When a Si atom (bonded to 3 O at 1.62 to 1.64 Å and 1 Si at 2.54 Å; 1.4 Å from the defect's centre; 2.2 Å into the amorphous SiO2 from the interface) at an O vacancy (charge 0; 0.9 Å into the amorphous SiO2 from the interface) in a stack of (110)Si/SiO2 structure is calculated with PBEsol ΔSCF on HSE06 geometries (remark: atoms' shifts narrowly missed their lab check; one small model of the interface; the frozen core made Si's shifts 12% too large in test molecules; includes this model's interface dipole), the Si 2p core-level shift relative to the mean binding energy inside defect-free Si is 2.58 eV, the initial-state contribution to the Si 2p core-level shift relative to the mean line position inside the defect-free Si is 1.52 eV and the final-state relaxation part of the Si 2p chemical shift vs. the average line inside defect-free silicon is 1.06 eV.

We ran PBEsol ΔSCF on HSE06 geometries on a Si atom (bonded to 1 H at 1.43 Å and 3 O at 1.61 to 1.63 Å; bonded to the added H; 1.5 Å into the amorphous SiO2 from the interface) at interstitial H (charge -1; 2.4 Å into the amorphous SiO2 from the interface) in a stack of 4H-SiC(11-20) surface covered with nitrided SiO2 (remark: atoms' shifts narrowly missed their lab check; one small model of the interface; the frozen core made Si's shifts 12% too large in test molecules) and found that its change in the same atom's Si 2p binding energy on introducing the defect is -0.58 eV, its Si 2p core-level shift in the initial-state approximation, with respect to the same atom in the absence of the defect is -0.88 eV and its final-state component of the Si 2p CLS vs. the same atom in the defect-free cell is 0.30 eV.

When a Si atom (bonded to 4 O at 1.57 to 1.64 Å; bonded to the added O; 0.3 Å into the amorphous SiO2 from the interface) at interstitial O (charge -2; 1.1 Å into the amorphous HfO2 from the interface) in a stack of HfO2 on SiO2 (both amorphous) is calculated with HSE06 ΔSCF (remark: atoms' shifts narrowly missed their lab check; one small model of the interface; the frozen core made Si's shifts 12% too large in test molecules), the change in the same atom's Si 2p binding energy on introducing the defect is -1.54 eV.